DFT results

crystal  symmetry  system  theory  remark  result
IrSrO4(001) surface  C2/c  10.2 Å thick layer  DFT (r2SCAN)  -  electron affinity 5.3 eV
Hg2Cd4S5Se  P3m1  Al_Hg center (next to 1 S and 3 Se), 1/6 substitution  DFT (PBEsol)  -  ΔE_sub -1.1 eV
Pd2Si  P4/nmm  -  SOGGA  -  DOS near E_F (about ±0.4 eV) 0.173 states/eV per atom
La10Ge3As3  P31m  neutral H interstitial, 48-atom cell, from the pure elements  DFT (r2SCAN)  -  energy of formation -1.1 eV
Cu5Mo  R-3c  -  HISS  -  DOS near E_F (about ±0.4 eV) 0.452 states/eV per atom
Co2Ge  P4/nmm  Al substituting for Ge, 1 in 8  HISS  doubtful: the cell isn't fully relaxed  DOS near E_F (about ±0.4 eV) 0.252 states/eV per atom; near-E_F spin polarization 4.63 %; total magnetic moment per cell 30.79 μ_B; max. atomic spin moment m_s 2.385 μ_B
ScGeSe  P4/nmm  (100) surface, 11.0 Å film  rev-vdW-DF2  doubtful: it includes the strain energy of another functional's geometry  E_surf 1.2 J/m²
MgMoF5  C2/c  neutral F vacancy (site 3 of 3), 28-atom cell  DD-r2SCANH  not the ground state  theoretical largest eigenvalue gap in the neighborhood of the Fermi level 4.940 eV; theoretical HOMO-LUMO gap 4.940 eV; total magnetic moment per cell 13 μ_B; max. atomic spin moment m_s 2.350 μ_B
Co4TaSc3  P4/mmm  Pt_Co center (8-fold site), 1/16 substitution  DFT (r2SCAN)  -  DOS near E_F (about ±0.4 eV) 0.441 states/eV per atom; near-E_F spin polarization 61.81 %; total magnetic moment per cell 9.754 μ_B; max. atomic spin moment m_s 1.361 μ_B
Mg3Ir2ZnSi2  P3m1  Mn substituting for Mg (next to 4 Ir, 4 Mg and 3 Si), 1 in 12  DFT (r2SCAN)  -  ΔE_sub 0.4 eV
MnFe2Ni2  R-3m  (0001) surface, 12.0 Å film  HISS  doubtful: the cells may be in different spin or electronic states, so their differences needn't come from the stated change  DOS near E_F (about ±0.2 eV) 0.164 states/eV per atom; near-E_F spin polarization 18.76 %
PbO2  Pnma  Br_O center (4-fold site), 1/16 substitution  DFT (PBEsol)  -  DOS near E_F (about ±0.4 eV) 0.091 states/eV per atom
HfPd2P2  P-3m1  (11-20) surface, 7.8 Å film  r2SCAN-L  -  work function φ 4.7 eV
La2LiO3H(010) surface  Immm  5.6 Å thick layer  N12-SX  -  theoretical E_g^dir 2.596 eV
Al3InBAs5(11-20) surface  R3m  5.9 Å thick layer  DFT (LDA)  -  valence band maximum below the vacuum level 4.9 eV
Zn3Mg3S4Te2  P3m1  As_S center (site 2 of 4), 1/12 substitution  SOGGA  doubtful  total magnetic moment per cell 0.498 μ_B; max. atomic spin moment m_s 0.061 μ_B